First-principles data

Calculations on scheelite-type YAsO4 (I41/a) with PET-OMAD-S (machine-learned potential) yield a shear modulus (Hill average) of 63.41 GPa, a Young's modulus (Hill average) of 166.8 GPa, an elastic constant C11 of 251.6 GPa, an elastic constant C12 of 140.4 GPa, an elastic constant C13 of 93.04 GPa and an elastic constant C33 of 212.9 GPa.
Calculations on LiCuF2 (P4/mmm) with r2SCAN+D3(BJ) (remark: doubtful: it includes the strain energy of another functional's geometry) yield a formation energy of -1.99 eV/atom.
Calculations on alpha-lanthanum metaborate with PBEsol yield a theoretical band gap of 5.01 eV.
With PBE, we obtain for MnHfO3 (R3c) (+0.75% (0001) biaxial strain) a net magnetic moment of 0.00 μB/atom.
Calculations on silicon dioxide (P2_13) with LDA yield a density of 2.307 g/cm³ and a mean distance to the nearest neighbour of 1.614 Å. Measurements on SiO2 (amorphous, fused quartz glass) find a density of 2.2 g/cm³ (293 K).
With PBEsol, we obtain for BaSr2Nb3O9 (P4/mmm) a volume of 13.1 Å³/atom.
Calculations on BaCdOS (R3m) (at the lattice parameters of BaSrOS) with PBE yield a mean distance to the nearest neighbour of 2.582 Å and a mean distance from the Cd site to its 6 nearest neighbours of 2.858 Å.
Calculations on YFe2Cu5Al5 (Cm) with PBE yield a net magnetic moment of 0.00 μB/atom.
Calculations on Mn3Fe3Sn2 (P-6m2) (-0.5% biaxial strain in the (0001) plane) with PBEsol yield a lattice constant a of 5.365 Å, a lattice constant c of 4.203 Å, a density of 9.033 g/cm³, a mean distance to the nearest neighbour of 2.488 Å, a shortest distance from Mn to its first shell of neighbours of 2.426 Å and a longest distance from Mn to its first shell of neighbours of 2.939 Å.
With LDA, we obtain for dibarium nitride (R-3m) (remark: doubtful: it includes the strain energy of another functional's geometry) a formation energy of -0.65 eV/atom.
Calculations on a sheet of As2Te3 (+2.4% biaxial strain in its plane) with GLLB-SC yield a hole mass (harmonic mean over directions) of 0.377 m_e.
With SevenNet-0 (machine-learned potential), we obtain for MgZn2O3 (Cmc21) (-3% uniaxial strain along [010], other dimensions held) an energy relative to the unstrained cell of 6.534 meV/atom and a uniaxial stress, positive in tension of -5.692 GPa.